Relaxed structures from a DFT study of Os on Ti's site in TiO2 (P42/mnm)

They can include metastable forms, forms that only their symmetry keeps from distorting, and reference structures, such as a clean host or a free molecule. Many lattices were held, and may come from another functional. Learned potentials proposed many of the starting structures, and made any amorphous part.

A supercell with the defect (96 O, 1 Os and 47 Ti atoms, charge +2, net moment 2 μB), relaxed in HSE06:
144
Lattice="0 9.1924 8.8595 9.1924 0 -8.8595 0 9.1924 -8.8595" pbc="T T T"
O 7.803 7.791 -14.776
Ti 9.155 9.223 -14.669
O 8.296 5.49 -13.286
Ti 6.927 6.912 -13.254
O 5.496 8.301 -13.289
O 8.295 10.09 -13.289
O 7.792 7.792 -11.813
Ti 4.61 9.163 -11.818
O 6 10.602 -11.812
O 7.781 12.385 -11.812
O 8.296 5.489 -10.339
Ti 6.889 6.879 -10.326
O 5.492 8.296 -10.338
O 3.696 10.087 -10.331
O 8.303 10.083 -10.334
Ti 6.888 11.523 -10.343
O 5.485 12.901 -10.332
O 8.299 14.691 -10.333
O 7.78 3.196 -8.858
Ti 4.598 4.596 -8.859
O 5.997 5.995 -8.86
O 3.196 7.779 -8.861
O 7.788 7.787 -8.859
Ti 4.608 9.218 -8.856
Ti 9.181 9.18 -8.86
O 6.003 10.598 -8.857
O 7.787 12.383 -8.857
Ti 9.185 13.824 -8.855
O 0.877 8.318 -7.463
O 8.292 0.901 -7.388
Ti 6.857 2.308 -7.391
O 5.483 3.708 -7.382
O 3.707 5.487 -7.384
O 8.296 5.492 -7.38
Ti 2.362 6.834 -7.383
Ti 6.893 6.877 -7.388
O 5.489 8.297 -7.38
O 3.695 10.088 -7.391
O 8.301 10.085 -7.383
Ti 6.894 11.507 -7.389
O 5.49 12.896 -7.386
O 8.299 14.691 -7.389
Ti 2.318 11.525 -7.329
Ti 6.839 16.074 -7.339
O 5.998 1.41 -5.904
O 3.191 3.193 -5.901
O 7.783 3.193 -5.904
Ti 4.605 4.582 -5.879
Ti 9.149 4.585 -5.9
O 1.4 6.017 -5.915
O 6.001 6.002 -5.902
O 3.176 7.793 -5.914
O 7.792 7.791 -5.906
Ti 4.612 9.196 -5.912
O 1.403 10.582 -5.915
O 6.001 10.597 -5.905
O 3.187 12.383 -5.913
O 7.788 12.384 -5.907
Ti 4.627 13.777 -5.909
Ti 9.177 13.769 -5.91
O 5.999 15.196 -5.912
Ti 6.908 6.928 -4.46
Ti 6.865 2.311 -4.42
O 0.897 3.702 -4.434
O 5.484 3.708 -4.424
O 3.704 5.488 -4.425
O 8.3 5.495 -4.43
Ti 2.277 6.905 -4.445
O 0.886 8.306 -4.43
O 5.49 8.295 -4.433
O 3.702 10.089 -4.425
O 8.306 10.079 -4.429
Ti 2.291 11.472 -4.402
Ti 6.897 11.464 -4.413
O 0.892 12.889 -4.429
O 5.489 12.897 -4.434
O 3.708 14.677 -4.436
Ti 2.306 16.053 -4.438
Ti 4.579 4.622 -2.95
O 1.404 6 -2.954
O 3.191 7.788 -2.954
O 1.401 10.593 -2.954
O 3.193 12.385 -2.959
Ti 0.029 13.791 -2.957
Ti 4.581 13.798 -2.98
O 1.409 15.191 -2.957
O 6.003 15.193 -2.959
O 3.194 16.976 -2.955
O 3.192 3.187 -2.947
Ti 0.007 4.608 -2.948
O 6.003 6 -2.947
O 7.79 7.803 -2.945
Ti 0.011 9.197 -2.894
Ti 4.568 9.182 -2.949
O 6.017 10.593 -2.945
O 7.793 12.368 -2.944
Ti 2.341 2.303 -1.531
O 0.895 3.694 -1.469
O 3.702 5.489 -1.474
Ti 2.304 6.884 -1.467
Ti 6.859 6.851 -1.515
O 0.892 8.301 -1.477
O 5.498 8.297 -1.47
O 3.704 10.087 -1.48
Ti 2.289 11.504 -1.461
Ti 6.838 11.559 -1.475
O 0.897 12.893 -1.48
O 5.487 12.898 -1.476
O 3.71 14.677 -1.478
Ti 2.341 16.081 -1.466
O 0.901 17.485 -1.471
O 8.318 10.069 -1.397
Os 0 -0.001 0
O 1.345 1.345 0
O 3.177 3.177 0.001
Ti 0.016 4.574 -0.002
Ti 4.574 4.573 0
O 1.406 6.003 -0.003
O 6.02 6.02 0
O 3.19 7.787 -0.003
O 7.848 7.849 0
Ti 4.596 9.18 -0.005
O 1.407 10.6 0
O 5.997 10.605 0.001
O 3.195 12.389 0
O 1.413 15.189 -0.001
O 0.894 3.695 1.472
O 3.708 5.484 1.473
Ti 2.313 6.869 1.485
O 0.89 8.302 1.475
O 5.497 8.298 1.473
O 3.7 10.089 1.479
Ti 2.298 11.502 1.461
O 0.896 12.897 1.481
Ti 0.005 9.204 2.894
O 1.412 6 2.952
O 3.193 7.783 2.952
Ti 4.569 9.21 2.958
O 1.401 10.593 2.954
O 0.898 8.294 4.43
O 3.696 10.084 4.429
Ti 2.274 11.483 4.402
Ti 0.024 9.149 5.809
O 1.391 10.596 5.915

A supercell with the defect (96 O, 1 Os and 47 Ti atoms, charge +2), relaxed in HSE06:
144
Lattice="0 9.1924 8.8595 9.1924 0 -8.8595 0 9.1924 -8.8595" pbc="T T T"
O 7.788 7.788 -14.766
Ti 9.188 9.181 -14.7
O 8.3 5.496 -13.282
O 5.497 8.3 -13.282
O 8.299 10.087 -13.272
Ti 6.887 11.475 -13.292
Ti 6.937 6.938 -13.236
Ti 9.169 4.601 -11.814
O 7.792 7.793 -11.802
Ti 4.614 9.17 -11.814
Ti 9.191 9.197 -11.767
O 5.994 10.603 -11.808
O 7.785 12.394 -11.806
O 8.296 5.486 -10.338
Ti 6.884 6.872 -10.319
O 5.486 8.298 -10.337
O 3.679 10.091 -10.325
O 8.301 10.086 -10.332
Ti 6.891 11.522 -10.342
O 5.485 12.9 -10.329
O 8.299 14.709 -10.327
O 7.791 3.184 -8.86
Ti 4.597 4.593 -8.858
O 5.997 5.997 -8.86
O 3.184 7.79 -8.86
O 7.784 7.783 -8.859
Ti 4.602 9.234 -8.86
Ti 9.19 9.185 -8.865
O 1.273 10.466 -8.851
O 5.995 10.6 -8.859
O 7.787 12.392 -8.86
Ti 9.176 13.82 -8.859
O 7.922 17.115 -8.85
O 8.299 0.897 -7.356
Ti 6.874 2.298 -7.393
O 5.486 3.707 -7.383
O 3.708 5.487 -7.383
O 8.296 5.485 -7.382
Ti 2.317 6.884 -7.382
Ti 6.885 6.881 -7.405
O 0.897 8.299 -7.356
O 5.486 8.297 -7.382
O 3.68 10.091 -7.392
O 8.301 10.086 -7.388
Ti 6.886 11.514 -7.382
O 5.485 12.9 -7.388
O 8.298 14.707 -7.391
Ti 2.357 11.542 -7.282
Ti 6.821 16.017 -7.301
O 6.004 1.407 -5.901
O 3.19 3.19 -5.902
O 7.788 3.192 -5.901
Ti 4.604 4.601 -5.908
Ti 9.154 4.592 -5.904
O 1.407 6.004 -5.901
O 6.004 6.004 -5.902
O 3.192 7.788 -5.901
O 7.793 7.793 -5.917
Ti 4.605 9.167 -5.905
O 1.407 10.599 -5.907
O 5.995 10.603 -5.911
O 3.194 12.387 -5.903
O 7.785 12.394 -5.913
Ti 4.601 13.789 -5.884
O 5.997 15.191 -5.903
Ti 6.937 6.938 -4.486
O 5.486 3.708 -4.421
O 3.707 5.486 -4.421
O 8.3 5.497 -4.437
Ti 2.287 6.889 -4.423
O 0.894 8.299 -4.413
O 5.498 8.3 -4.437
O 3.697 10.086 -4.423
O 8.299 10.087 -4.449
Ti 2.265 11.457 -4.371
Ti 6.888 11.475 -4.432
O 0.893 12.89 -4.423
O 5.486 12.9 -4.438
O 3.707 14.679 -4.438
Ti 2.285 16.076 -4.422
O 3.194 3.193 -2.956
Ti 4.597 4.598 -2.979
O 5.997 5.998 -2.956
O 7.788 7.788 -2.952
Ti 4.577 9.208 -2.953
Ti 9.187 9.181 -3.033
O 6.005 10.599 -2.958
O 3.191 12.383 -2.957
O 7.789 12.383 -2.957
Ti 0.021 13.778 -2.954
Ti 4.598 13.789 -2.954
O 1.405 15.197 -2.959
O 6.004 15.196 -2.957
O 3.19 16.981 -2.957
O 1.41 5.994 -2.948
O 3.201 7.785 -2.947
O 1.402 10.594 -2.942
Ti 2.355 2.347 -1.581
Ti 6.82 6.824 -1.561
O 0.898 3.678 -1.466
O 3.706 5.485 -1.47
Ti 2.315 6.88 -1.473
O 0.893 8.301 -1.473
O 5.515 8.298 -1.469
O 3.709 10.09 -1.478
O 8.302 10.086 -1.502
Ti 2.306 11.504 -1.456
Ti 6.883 11.51 -1.473
O 0.898 12.902 -1.478
O 5.487 12.899 -1.476
O 3.708 14.68 -1.477
Ti 2.332 16.084 -1.462
O 0.893 17.494 -1.502
O 3.164 3.165 0
Ti 0.029 4.575 0.002
Ti 4.558 4.559 -0.002
O 1.407 5.995 0
O 6.038 6.038 0
O 3.2 7.788 -0.001
Ti 4.602 9.161 0
O 1.411 10.604 0
O 6.011 10.596 0
O 3.197 12.39 0
O 1.404 15.203 0
O 0.897 3.679 1.467
O 3.706 5.485 1.471
Ti 2.308 6.867 1.488
O 0.893 8.3 1.471
O 5.513 8.297 1.469
O 3.708 10.09 1.477
Ti 2.306 11.508 1.453
O 0.898 12.901 1.477
O 1.411 5.995 2.948
O 3.201 7.786 2.946
Ti 0.003 9.197 2.895
O 1.401 10.594 2.942
Ti 4.564 9.198 2.952
Ti 0.015 13.774 2.957
O 0.895 8.299 4.411
O 3.696 10.086 4.423
Ti 2.269 11.456 4.367
O 0.893 12.889 4.423
O 1.407 10.598 5.909
Os 0 9.193 8.855
